{"formula": "rock-salt MnTe", "xc": "r2SCAN meta-GGA", "largest local moment [μB]": 4.41, "saturation magnetization [T]": 0.00, "min(E_non-FM) − EFM [meV per magnetic atom]": -79, "measured": "MnTe (NiAs type, P63/mmc): ordered moment = 5 μB (for Mn)"}
{"formula": "Ta5Mo4Fe", "sg": "P4/mmm", "xc": "r2SCAN meta-GGA", "remark": "the magnetic order is undecided", "largest local moment [μB]": 1.82, "saturation magnetization [T]": 0.00, "magnitude of the spin polarization at the Fermi level [%]": 0.00, "min(E_non-FM) − EFM [meV per magnetic atom]": -2}
{"formula": "H12O4RhHfF12", "sg": "P-1", "xc": "r²SCAN+rVV10", "remark": "the magnetic order is undecided", "largest local moment [μB]": 0.58, "saturation magnetization [T]": 0.04, "min(E_non-FM) − EFM [meV per magnetic atom]": 0.0}
{"formula": "Ag4O3", "sg": "I41/amd", "xc": "r2SCAN meta-GGA", "remark": "the magnetic order is undecided", "largest local moment [μB]": 0.26, "saturation magnetization [T]": 0.00, "min(E_non-FM) − EFM [meV per magnetic atom]": -4}